Simulation summary

## YVO4 (space group I41/amd)
LDA results
effective mass of electrons: 1.02 m_0

## rhombohedral ZrBrCl (space group R3m), two-dimensional structure, 4-layer
HSE06+D3(BJ) results
effective mass of electrons: 0.79 m_0

## rhombohedral Mg2SeI2 (space group R-3m), two-dimensional structure, 3-layer
rev-vdW-DF2 results
effective mass of electrons: 0.32 m_0

## rhombohedral Li2CaMgBr6 (space group R3)
OFR2 results
effective mass of electrons: 0.36 m_0

## rhombohedral Na3LiAu4Br8 (space group R-3m)
r²SCAN results
effective mass of electrons: 0.44 m_0

## GaB4As4Sb (space group I-4)
GGA-PBEsol results
effective mass of electrons: 0.30 m_0

## orthorhombic ZnSnP2 (space group Fdd2)
r²SCAN results
effective mass of electrons: 0.10 m_0

## monoclinic Nb3VO10 (space group Pm)
r²SCAN+D3(BJ) results
effective mass of electrons: 1.23 m_0

## SrCaZnN2 (space group I4mm)
HSE results
effective mass of electrons: 0.35 m_0

## tetragonal KRbCa2As2 (space group P4mm)
PBEsol+D3(BJ) results
effective mass of electrons: 0.25 m_0

## Y3Sc2InN6 (space group C2/m)
HSE results
remark: doubtful
effective mass of electrons: 0.34 m_0

## Sb4Se5S, two-dimensional structure
GGA-PBEsol results
effective mass of electrons: 0.14 m_0

## monoclinic SnTeS4 (space group C2/m), two-dimensional structure, 2-layer
rVV10 results
effective mass of electrons: 0.44 m_0

## rhombohedral Sn3SiS6 (space group R3)
LDA results
effective mass of electrons: 0.31 m_0

## rhombohedral ZrTiNi2Ge2 (space group R3m)
r²SCAN+rVV10 results
effective mass of electrons: 0.82 m_0

## orthorhombic BaSrAl4S4Se4 (space group C222)
r²SCAN results
remark: doubtful
effective mass of electrons: 0.69 m_0

## Ca2BiF (space group P4/nmm)
SCAN+rVV10 results
effective mass of electrons: 0.90 m_0

## tetragonal SrSiAs2 (space group I-42d)
r²SCAN-L results
effective mass of electrons: 0.41 m_0

## rhombohedral Pb2ScBiO6 (space group R-3)
GGA-PBEsol results
effective mass of electrons: 0.54 m_0

## rhombohedral Cu4C4N4Se3S (space group R3m)
GGA-PBEsol results
effective mass of electrons: 0.49 m_0

## orthorhombic CdZn3S3Te (space group Imm2)
GGA-PBEsol results
effective mass of electrons: 0.13 m_0

## rhombohedral MgHg2ZnS4 (space group R3m)
GGA-PBEsol results
effective mass of electrons: 0.08 m_0

## orthorhombic Hf2SSe3 (space group Pmn2_1)
GLLB-SC results
effective mass of electrons: 0.57 m_0

## CdZn3S3Se (space group Cm)
MS-PBEl results
effective mass of electrons: 0.16 m_0

## triclinic CoSb2O3Br2 (space group P-1), two-dimensional structure, 1-layer slab
HISS results
remark: not the ground state
effective mass of electrons: 0.48 m_0

## triclinic Sb2SeTe2 (space group P-1)
r²SCAN+D3(BJ) results
remark: doubtful: the gap is so narrow that the bands may be inverted
effective mass of electrons: 0.12 m_0

## orthorhombic Mg2Cd3STe4 (space group Imm2)
r²SCAN results
effective mass of electrons: 0.16 m_0

## monoclinic Ca4Bi4O8IBr3 (space group Cm)
GGA-PBEsol results
effective mass of electrons: 0.63 m_0

## rhombohedral InS (space group R-3m), two-dimensional structure, 2-layer
r²SCAN+D3(BJ)-ATM+SOC results
effective mass of electrons: 0.23 m_0

## tetragonal Cs2PtF4Cl2 (space group I4/mmm)
GGA-PBEsol results
effective mass of electrons: 0.93 m_0

## monoclinic NaTaBr6 (space group C2/m)
vdW-DF-cx results
remark: doubtful
effective mass of electrons: 1.38 m_0

## orthorhombic ZrF4 (space group Ccce), two-dimensional structure, 2-layer
r²SCAN+D3(BJ)-ATM results
effective mass of electrons: 2.49 m_0